Q: What does DFT (LDA) give for parallel bilayer GaSe sliding from the AbbA BccB to the AbbA CaaC configuration (biaxial strain ε = -4%, site order: bottom to top, uppercase = anion) (remark: not checked against measurements)?
A: The single-layer 2D elastic constant C11 is 105.8 N/m and the single-layer 2D elastic constant C12 is 31.6 N/m.